Simulation summary

Task: estimate the HSE06 result for PbHgSeS in Pm.
Answer: calculated band-gap energy 1.17 eV

Q: What does r²SCAN+SOC give for Pt replacing Si in hexagonal Ti5Si3 (1 in every 12 substituted) (remark: doubtful: it includes the strain energy of another functional's geometry)?
A: The substitutional energy is 0.43 eV.